Simulation summary

When MgZn5O6 (P-3m1) is calculated with DFT (PBE), the directional harmonic mean hole mass ⟨1/mh*⟩⁻¹ is 1.131 m_e.

When V₆PtPd (Pm-3) (under biaxial strain of +1.5% in the (001) plane, other dimensions fixed) is calculated with DFT (PBEsol), the avg. NN distance rNN is 2.457 Å, the shortest Pd–neighbor distance in the first coordination shell is 2.670 Å and the maximum first-shell Pd–neighbour separation r_max is 2.696 Å.